At the v2-sregTM level, ThSi2-type YSi2 shows a theoretical bandgap of 0.00 eV. Experiment gives YSi2 (phase not stated) a band gap of 0 eV (metallic, no gap).
At the PET-MAD-S 1.6 (machine-learned potential) level, Ta7Cu6 (R-3m) shows a lowest optical-branch frequency at the BZ center (negative for an imaginary mode) of 66.75 cm⁻¹.
At the TASK level, UAs (Fm-3m) shows a net spin moment of 1.39 μB per atom.
At the GGA-PBEsol level, Ba2FeO5 (I4mm) (spin spiral with a rotation angle of 120°) shows a net spin moment of 0.00 μB per atom.
At the PBEsol+DMFT level, RuCoAl2 (P4/mmm) shows a largest lasting magnetic moment of any d shell in the paramagnetic regime of 0.155 μB, a largest instantaneous d-shell magnetic moment of 1.355 μB and a quasiparticle mass renormalization of 1.321.
At the r²SCAN level, TiWCo9Cu (R3m) (remark: doubtful) shows a density of states N(E) averaged over approximately EF ± 0.4 eV of 0.802 states/eV per atom, a spin polarization P close to the Fermi level of -64.11 %, a VRH shear modulus G of 80.49 GPa, a Young's modulus E in the Hill approximation of 215.2 GPa, an elastic stiffness coefficient c11 of 347.0 GPa and an elastic stiffness coefficient c12 of 205.2 GPa.
At the GGA-PBEsol level, Y2ZnAl (P4/mmm) shows an elastic stiffness coefficient c13 of 54.89 GPa, an elastic stiffness coefficient c33 of 97.78 GPa, an elastic stiffness coefficient c44 of 63.38 GPa, a Poisson's ratio (Voigt–Reuss–Hill average) of 0.248, a polycrystalline longitudinal sound velocity of 4.933 km/s and a transverse wave speed cT in a polycrystalline solid of 2.857 km/s.
At the PBEsol+DMFT level, RuCu2O5 (I4mm) shows a largest lasting magnetic moment of any d shell in the paramagnetic regime of 0.829 μB and a largest instantaneous d-shell magnetic moment of 1.504 μB.
According to r²SCAN, HfZr2CoNi2Al3 (Amm2) (-1% (001) biaxial strain) has a unit-cell edge length a of 3.476 angstrom, a unit-cell edge length b of 11.64 angstrom, a cell length c of 6.887 angstrom, a crystallographic density Dx of 7.369 g/cm^3, a nearest-neighbor distance averaged over all atoms of 2.544 angstrom and a min. Al–1NN distance of 2.408 angstrom.
At the GGA-PBEsol level, SrNiSO6 (P312) (+1% biaxial strain in the (0001) plane, other dimensions held) shows a harmonic mean of the directional hole effective masses of 2.593 m_0, an E_strain of 2.212 meV/atom and a mean in-plane stress σ∥ (positive = tensile) of 3.550 GPa.
At the MS-PBEl level, CaLaFe4Si4 (P4/mmm) (remark: doubtful: it includes the strain energy of another functional's geometry) shows an E_form of -0.36 eV per atom.
According to MS-B86bl, Ba5Bi2OSe (P4/mmm) has a V/N of 38.8 Å3/atom.